uncoated RuAl(110) substrate, ordered monolayer of the alkyne C6H10 (R-C≡CH → RCC* + ½ H2, R = butyl), packing density 3.99 molecules/nm², 1 per supercell by rev-vdW-DF2 (remark: this kind of calculation missed its lab check; r2SCAN+rVV10's magnetism here may be an artefact) => d$_{SAM}$ (top uncoated-surface atom to top adsorbate atom, excl. H) 5.6 angstrom